r2SCAN predicts that an O atom (bonded to 2 Ga and 2 Zn; 3.14 Å from the defect) at an O vacancy holding two H (charge +2; as one H on metal and a hydroxyl; the missing O was bonded to 2 In, 1 Ga and 1 Zn; nearest metals Ga at 1.9 Å, Zn at 2.1 Å, In at 2.3 Å, In at 2.5 Å and Zn at 3.3 Å) in amorphous InGaZnO4 (cooled at 3 K/ps) (remark: such values missed their lab check; a learned potential made the glass) has a C_Q(¹⁷O) of 2.41 MHz and an asymmetry parameter η of the electric field gradient tensor of 0.78.